DFT results

VNO5 (P4/nmm, tetragonal)
functional: rev-vdW-DF2
enthalpy of formation: -1.1 eV per atom

YZnIn (P-62m, hexagonal)
functional: AM05
calculated band gap: 0.0 eV

ordered InAs0.2Sb0.8 (R3m, rhombohedral)
functional: PET-MAD-S 1.6 (machine-learned potential)
enthalpy of formation: -0.3 eV per atom

VOF (P41212, tetragonal)
functional: r2SCAN meta-GGA
maximum local spin moment: 1.645 μB